r2SCAN+rVV10 run on NaMgAs(001) grown on HfGeO₄(001) finished: W_sep = 0.380 J/m², shortest film–substrate distance = 2.37 angstrom, interfacial dipole = -0.565 eV
r2SCAN+rVV10 run on cubic HfO₂(111) grown on NaF(100) finished: W_sep = 0.745 J/m², shortest film–substrate distance = 2.11 angstrom, interfacial dipole = 2.60 eV